Simulation summary

When an N atom (in C4H12NOSi; bonded to 2 C and Si; accepting an H bond from O) of the adsorbed product of the step O-SiMe2(NMe2)* + N2O → O-SiMe(NMe2)(OMe)* + N2 (earlier: SiMe2(NMe2)2 binds at O-H and loses NMe2 as HNMe2) on (101)-oriented α-cristobalite SiO2 with a single-silanol surface concentration of 4.9 × 10¹⁴ cm⁻² (at a coverage of 0.61/nm²) is calculated with HSE06 ΔSCF on r2SCAN+rVV10 geometries (remark: not checked against measurements; the product may have lower forms), the core-level N 1s binding-energy shift (relative to N bonded to 2 C and Si in gaseous SiMe2(NMe2)2) is 1.03 eV.